First-principles data

Calculations on 2H-MoSe2 (P63/mmc) with Ta on 2% of the Mo sites (3.2×10²⁰ cm⁻³) (bulk layered crystal, periodic array of neutral dopants, at the undoped r2SCAN+rVV10 lattice, no spin-orbit coupling) with TASK on r2SCAN+rVV10 geometries (remark: the same calculation in HSE06 missed its lab check) yield a hole optical effective mass along c from the rigid bands of the pristine host at equal carrier density of 1.13 m0 and a m*_opt ⊥ c (rigid-band model of the undoped host at the same hole density) of 0.826 m0.
Calculations on InGaZnO4 (space group R3m) doped with 3.1×10²¹ cm⁻³ Ta on 25% of the In sites (periodically doped crystal, Ga and Zn segregated by layer, neutral dopants, cell held at the pristine r2SCAN size and shape, no spin-orbit interaction) with HSE06 on r2SCAN geometries (remark: this method missed its lab check) yield an optical effective mass along the c axis (undoped host, rigid bands, same electron concentration) of 1.05 m0 and an optical effective mass perpendicular to the c axis (undoped host, rigid bands, same electron concentration) of 0.532 m0.
With LAK on r2SCAN+rVV10 geometries, we obtain for hexagonal 2H-MoS2 (P63/mmc) with Mo sites 2% occupied by Nb (3.7×10²⁰ dopants/cm³) (periodically doped bulk layered solid, neutral dopants, cell held at the pristine r2SCAN+rVV10 size and shape, no spin-orbit interaction) (remark: the same calculation in HSE06 missed its lab check) a hole optical effective mass along c from the rigid bands of the pristine host at equal carrier density of 0.886 m0 and a m*_opt ⊥ c (rigid-band model of the undoped host at the same hole density) of 0.736 m0.
Calculations on W-site-doped 2H-WS2 (P63/mmc) with an atomic ratio V/(W + V) of 2% (3.7×10²⁰ cm⁻³) (periodically doped bulk layered solid, neutral dopants, cell held at the pristine r2SCAN+rVV10 size and shape, no spin-orbit interaction) with LAK on r2SCAN+rVV10 geometries (remark: the same calculation in HSE06 missed its lab check) yield a hole optical effective mass along c from the rigid bands of the pristine host at equal carrier density of 0.753 m0 and a m*_opt ⊥ c (rigid-band model of the undoped host at the same hole density) of 0.665 m0.
Calculations on P63mc 4H-SiC with 2.08% Al occupancy of the Si sublattice (1.0×10²¹ cm⁻³) (neutral dopant in a periodic supercell, hexagonal site with 4 C neighbors, undoped r2SCAN lattice parameters, 3m site symmetry, without SOC) with HSE06 on r2SCAN geometries (remark: this method missed its lab check; another form is close in energy, and other methods may prefer it) yield a hole optical effective mass along c from the rigid bands of the pristine host at equal carrier density of 0.959 m0 and a m*_opt ⊥ c (rigid-band model of the undoped host at the same hole density) of 1.08 m0.
Calculations on hexagonal 2H-MoSe2 (P63/mmc) with Se sites 1.56% occupied by Br (5.0×10²⁰ dopants/cm³) (periodically doped bulk layered solid, neutral dopants, cell held at the pristine r2SCAN+rVV10 size and shape, no spin-orbit interaction) with LAK on r2SCAN+rVV10 geometries (remark: the same calculation in HSE06 missed its lab check) yield an optical effective mass along the c axis (undoped host, rigid bands, same electron concentration) of 0.600 m0 and an optical effective mass perpendicular to the c axis (undoped host, rigid bands, same electron concentration) of 0.708 m0.
With TASK on r2SCAN+rVV10 geometries, we obtain for 2H-MoS2 (P63/mmc) with 6.25% of the S atoms replaced by P (2.3×10²¹ cm⁻³) (periodically doped bulk layered solid, neutral dopants, cell held at the pristine r2SCAN+rVV10 size and shape, no spin-orbit interaction) (remark: the same calculation in HSE06 missed its lab check) a hole optical effective mass along c from the rigid bands of the pristine host at equal carrier density of 1.17 m0 and a m*_opt ⊥ c (rigid-band model of the undoped host at the same hole density) of 0.853 m0.
Calculations on the P6₃mc phase of GaN with 2.08% of its gallium atoms replaced by cadmium (9.2×10²⁰ cm⁻³) (periodically doped with neutral impurities, r2SCAN cell parameters from before doping, excluding SOC) with LAK on r2SCAN geometries (remark: the same calculation in HSE06 missed its lab check) yield a hole optical effective mass along c from the rigid bands of the pristine host at equal carrier density of 1.50 m0 and a m*_opt ⊥ c (rigid-band model of the undoped host at the same hole density) of 1.46 m0.